HSE06 run on cubic Y2O3 in Ia-3, interstitial hydrogen (H_i), N↑ − N↓ equivalent to 0 μB at q = +1 and 1 μB at q = 0 (remark: one charge is never the lowest (negative U); such values missed their lab check) finished: E_rel (q = +1, from the q = 0 geometry) = 1.36 eV, S (q = +1, from the q = 0 geometry) = 36, effective harmonic phonon energy of the q = +1 potential energy curve in the +1/0 configuration coordinate diagram = 33 meV, effective harmonic phonon energy of the q = 0 potential energy curve in the +1/0 configuration coordinate diagram = 33 meV
ωB97M-V//ωB97X-D3(BJ) run on the gas-phase reaction HCl + Si(OH)(OSiH3)3 → H2O + SiCl(OSiH3)3, second reactant: a molecular model of a lone silanol; surface modeled: silica (remark: not checked against measurements) finished: molar Gibbs energy change on reaction at 100 °C and a pressure of 1 bar = 14.6 kJ mol⁻¹, molar Gibbs energy change on reaction at 200 °C and a pressure of 1 bar = 15.2 kJ mol⁻¹, molar Gibbs energy change on reaction at 300 °C and a pressure of 1 bar = 16.0 kJ mol⁻¹, molar Gibbs energy change on reaction at 400 °C and a pressure of 1 bar = 16.9 kJ mol⁻¹
r2SCAN run on Pt atom occupying an Zr site in amorphous Ru50Zr50, site average (remark: this method missed its lab check; a learned potential made the glass; some hops end in hardly any well; only 1 site gave a value; sites were chosen for an easy hop of the host's atom) finished: Q − Q_self for the vacancy hop, with Zr as the self-diffusing atom (barrier difference less binding) = 0.07 eV
PBEsol run on α-cristobalite SiO2(101) with a single-silanol density of 4.9 nm⁻², band of the Si-O stretch of OH bonded to Si (mixed with the motion of the slab's own bonds; 4 modes per cell) at the reacting site after the step O-HfCl3* + glycol → O-HfCl2(OCH2CH2OH)* + HCl (earlier: HfCl4 binds at O-H and loses Cl as HCl), cell area 1.6 nm² (remark: another conformer than in r2SCAN+rVV10; the product may have lower forms) finished: bond length averaged over the stretching bonds = 1.626 angstrom
r2SCAN run on interstitial H at the Σ5 (310)[001] symmetric tilt grain boundary in fcc Cu, one H atom per 0.20 nm² of boundary, pulled along its normal at 0 K with the lateral lattice held, 40-site bicrystal 3.6 Å across at its narrowest with boundaries 12 Å apart, strain counted from the clean bicrystal's length, tension positive finished: tensile stress at 14.25% strain = 14.2 GPa, tensile stress at 15% strain = 12.4 GPa, tensile stress at 18% strain = 11.6 GPa
one-shot HSE06 on r2SCAN+rVV10 orbitals and geometries run on a free-standing (10-10) film of 6 cation layers cut from wurtzite (P63mc) ZnO, 2×1 cell, bare, doped with 1 Be for Zn per 34 Å² cell, dopants in the outermost cation layer (remark: the same calculation in r2SCAN+rVV10 missed its lab check) finished: Be segregation energy relative to the film center, negative when favorable = -0.404 eV per Be
PBEsol on r2SCAN+rVV10 geometries run on freestanding (100)-oriented Hf0.5Zr0.5O2 thin film 6 cation layers thick, cut from the ferroelectric orthorhombic Pca2_1 phase, polar axis: c, ordering: alternate Hf and Zr planes, adsorbate loading per face: 1 HF per 26 Å² (remark: not checked against measurements; the bare film is only metastable) finished: integral adsorption energy per HF, starting from the uncovered film (negative for exothermic uptake) = -2.316 eV
r2SCAN run on amorphous oxide with a metal composition of In:Ga:Zn = 1:1:2, Ga atom (with a share of the trapped electrons; neighbours O at 1.87, 1.90 and 1.90 Å; nearest metal Zn at 2.42 Å; 1.63 Å from the defect) at an O vacancy with one H 3.4 Å away (charge -1; as H on metal; the missing O was bonded to 1 Ga and 3 Zn; the metals nearest to the vacant site are Zn at 1.5 Å, Ga at 1.6 Å, Zn at 2.8 Å, Zn at 3.3 Å and Zn at 3.4 Å) (remark: such values missed their lab check; a learned potential made the glass; metals trap two of the electrons, and in HSE06 such forms are almost never as stable as charge +1) finished: gallium-71 quadrupolar coupling C_Q = -19.7 MHz, asymmetry parameter η of the electric field gradient tensor = 0.68
HSE06 run on C_Si near the interface of SiO2 on polar 4H-SiC faces, structure model 3, 5.1 Å into amorphous SiO2 from interface 1 (Si face, (0001), of 4H-SiC), site bonded to 4 O (remark: one site in one model; one charge is only metastable; this method missed its lab check; includes rebonding) finished: E_opt(-1 → 0) above E_V of 4H-SiC = 0.45 eV, energy gained by relaxing the defect in charge state 0 from the geometry of charge state -1 = 2.99 eV, mass-weighted atomic displacement on charge capture or emission, ΔQ (0/-1) = 12.4 amu^½ Å
HSE06 run on wurtzite GaN, arsenic–manganese complex (As_N–Mn_Ga), charge -1, spin 5/2, about C3v symmetry, nucleus: Ga with 4 N at 1.90 to 1.96 Å, 3.23 Å from the atom with the most spin, mean of 6 alike (remark: the isotropic part lacks core polarization) finished: ⁶⁹Ga principal hyperfine coupling constant (smallest in magnitude) = 11.2 MHz, ⁶⁹Ga principal hyperfine coupling constant (second largest in magnitude) = 11.8 MHz, ⁶⁹Ga A-tensor eigenvalue of largest magnitude = 13.5 MHz
r2SCAN-D4/SMD//B3LYP-D4 with no outer waters and a literature proton hydration energy run on deprotonation of aqueous [Ga(C3H4N2)2(H2O)4]³⁺ to give [Ga(C3H4N2)2(OH)(H2O)3]²⁺ and H⁺, ligand, in any protonation state: imidazole (remark: the same calculation in ωB97M-V/SMD missed its lab check; the method's mean absolute error on like measurements is 4.0 log units) finished: −log K_a at 25 °C = -2.3
PBEsol + harmonic transition-state theory on rescaled r2SCAN geometries and vibrations run on orthorhombic TiSi in Pnma, helium hopping between interstitial positions, transport along [001], the axis of lowest mobility (remark: not checked against measurements) finished: base-10 logarithm of the diffusivity D (m²/s) at 100 °C = -20.3, base-10 logarithm of the diffusivity D (m²/s) at 400 °C = -14.1, base-10 logarithm of the diffusivity D (m²/s) at 800 °C = -11.3, diffusion E_a (local Arrhenius slope, 400 °C) = 1.01 eV, log₁₀ of the diffusivity prefactor in m²/s at 400 °C = -6.6
PBE0-D3(BJ)//ωB97X-D3(BJ) run on the gas-phase protolysis TiF4 + CH3SH → Ti(CH3S)F3 + HF (remark: the same calculation in ωB97M-V missed its lab check on activation energies; the saddle lies below the separated products) finished: activation enthalpy at 298 K relative to the separated reactants on the singlet surface = 62.3 kJ mol⁻¹
r2SCAN run on tetragonal HfSiO4 in I4_1/amd, phosphorus–yttrium complex (P_Si–Y_Hf), charge 0, atom: O with 1 P at 1.53 Å, 1 Hf at 2.21 Å and 1 Y at 2.43 Å, 1.5 Å from the defect finished: ground-state partial charge on oxygen from Bader analysis = -1.50 e, Δq_Bader(O) relative to the pristine bulk = -0.02 e
HSE06 on r2SCAN geometries run on amorphous oxide with a metal composition of In:Ga:Zn = 3:1:2, Zn atom (bonded to 5 O; 3.65 Å from the defect) at an O vacancy (charge +2; the missing O was bonded to 4 In; nearest metals In at 2.3 Å, In at 2.4 Å, In at 2.5 Å, In at 2.6 Å and Ga at 3.5 Å) (remark: such values missed their lab check; a learned potential made the glass) finished: ⁶⁷Zn quadrupolar coupling constant C_Q = 18.7 MHz
RPBE on rescaled r2SCAN geometries run on cubic Ir in Fm-3m, freestanding 3.11-nm-thick (111)-oriented thin film, thickness: 14 atomic layers, adsorbate: F (ordered, top side only), coverage: 7.8 atoms/nm² (remark: this method missed its lab check on elements' work functions) finished: work function Φ averaged over both faces = 6.30 eV
PBEsol + non-self-consistent spin-orbit coupling on rescaled r2SCAN geometries run on tetragonal TaP in I4_1md, freestanding 0.57-nm-thick (001)-oriented thin film, asymmetric slab of 4 atomic layers, ordered N adlayer (9 atoms/nm²) on the Ta-terminated top surface, 300 K, transport along the higher-conductivity in-plane <100> direction (remark: not checked against measurements) finished: ballistic electrical conductance per unit transverse length = 6.27 G₀/nm, ballistic conductance normalised to cross-sectional area = 0.857 ×10¹⁵ S/m², ballistic conductance per unit area relative to bulk = 24.0, (σ/τ)/(σ/τ)_bulk at equal constant τ = 21.0
HSE06 + one-dimensional multiphonon theory run on α-Al2O3 in R-3c, gallium–hydrogen complex (Ga_Al–H_i), M_tot = 0 μ_B at q = +1, M_tot = 1 μ_B at q = 0, metastable state at q = 0 (remark: one charge is never the lowest (negative U); from an extrapolated curve; near or past the s-wave limit, so it only shows fast capture; such values missed their lab check badly, and real capture can be far faster) finished: direct NMP electron capture cross section, 300 K, charge state +1 = 5.6e-13 cm², direct NMP electron capture cross section, 150 K, charge state +1 = 9.7e-13 cm², direct NMP electron capture cross section, 450 K, charge state +1 = 4.4e-13 cm², direct multiphonon rate coefficient for electron capture at T = 300 K into the defect with initial charge q = +1 = 1.1e-05 cm³/s, thermal activation energy of σ_n near 300 K, electron capture at q = +1 = -0.02 eV
TASK run on near-interface Ga dangling bond (three N neighbours) with an extra S, SiO2 on polar-face GaN, Ga-face GaN(0001)/SiO2, interface no. 1, 0.7 Å on the GaN side (remark: one site in one model; one charge is only metastable; a lower structure may be missing; the passivant also bonds to other atoms; the same calculation in HSE06 missed its lab check) finished: thermodynamic charge-state transition energy (+2/+1) from the valence band top of GaN = -0.92 eV
RPBE//r2SCAN+rVV10 run on bare W(110) following sulfur adsorption, 3.5 × 10¹⁴ cm⁻² S added, removal of one surface atom as W(g), 0.85 nm² surface cell (remark: not checked against measurements; an upper bound) finished: energy cost of removal at the easiest site found, with any ligands abstracted from the surface = 8.80 eV
r2SCAN run on wurtzite AlN, calcium–hydrogen complex (Ca_Al–H_i), lowest formation energy configuration for each q (remark: not checked against measurements) finished: lowest eigenvalue of the elastic dipole tensor in charge state 0 (positive for lattice expansion) = 15.3 eV, intermediate principal elastic dipole component, charge 0 (sign convention: positive = expansive) = 19.8 eV, elastic dipole tensor, max. principal value (q = 0, > 0 for expansion) = 19.8 eV
rev-vdW-DF2 run on bare Ru(0001), ordered monolayer of the phosphonic acid C18H39O3P (R-PO(OH)2 → RPO3* + H2, R = octadecyl), 3.97 molecules per nm², 1 per cell (remark: this kind of calculation missed its lab check) finished: monolayer height, measured from the uncoated surface's highest atom to the molecules' highest atom with H omitted = 19.0 angstrom
harmonic transition-state theory on RPBE//rev-vdW-DF2 run on reaction Pt(CH2CHCH2)2* → Pt(CH2CHCH2)* + CH2CHCH2* on Si-terminated PtSi(011) (axes b < a < c) precovered with 2.5 H per nm², surface cell area 1.58 nm² (remark: the saddle is mainly another motion than the bond's breaking; may be too fast, as any rise to the separated fragments isn't counted) finished: log10 of the forward rate constant in s⁻¹ at 200 °C = 11.2, log10 of the forward rate constant in s⁻¹ at 300 °C = 11.6, log10 of the forward rate constant in s⁻¹ at 400 °C = 12.0, log10 of the reactive sticking probability at 300 °C, assuming no blocking by the layer = 0.0
rev-vdW-DF2 run on SiH3CH3 on CoSi(100) (Co/Si termination) precovered by N,N′-diisopropylacetamidinate at 1.3 per nm², 1.56 nm² cell, iPr-amd: N,N'-diisopropylacetamidinate (remark: it may split as it lands) finished: longest Si-H bond length in the adsorbate = 1.78 angstrom